Computed values

InVO4 [I41/a] by r²SCAN => crystallographic density D_x 5.810 g/cm3, average nearest-neighbor distance 1.811 Å, length of lattice vector a 4.898 Å, c 10.95 Å, average distance from the In site to its 8 nearest neighbors 2.283 Å [measured: InVO4 (phase not stated): density = 4.61 g/cm³ (crystalline phase)]